Formula & Space group & Method & Result \\
\hline
Pd2Ag2Al & I4/mmm & r²SCAN & elastic constant (C11) 208 GPa; elastic constant (C12) 82.4 GPa; elastic constant (C13) 118 GPa; elastic constant (C33) 163 GPa; elastic constant (C44) 63.1 GPa; elastic constant (C66) 39.7 GPa \\
tetragonal SrIrSn$_{5}$ & No. 123 & r²SCAN & absorption of a small sphere in water (400 to 700 nm) 12 μm²/μm³; absorption of a small sphere in water (700 to 1350 nm) 4.3 μm²/μm³ \\
CsRb2PdCl5 & P4/mbm & r2SCAN+rVV10 & distance to the next valence band 0.00 eV \\
tetragonal Hf$_{2}$Cu$_{2}$Ga & No. 127 & r²SCAN & mean Bader basin volume (Hf) 14.8 Å³; mean Bader basin volume (Cu) 16.7 Å³; mean Bader basin volume (Ga) 19.0 Å³ \\